Calculated properties

Crystal  Symmetry  Case  Theory  Result
L10 NiFe  P4/mmm  +2.4% biaxial strain in the (001) plane, other dimensions held  DFT (LDA)  calculated VBM–CBM gap 0.00 eV
ZnLi2  #191  -  DFT-PBEsol  wavenumber of the lowest-lying optical phonon at the Brillouin zone centre (negative if imaginary) -64.85 cm-1
ordered Ti0.5Hf0.5GeSi  #5  on the lattice of TiTaGe2Si2  DFT-PBE  near-Fermi-level density of states (DOS, window half-width ≈ 0.2 eV) 0.326 states/eV per atom
GaScP2  #156  -  DFT-PBEsol  directional harmonic mean hole mass ⟨1/m_h*⟩⁻¹ 0.317 m_0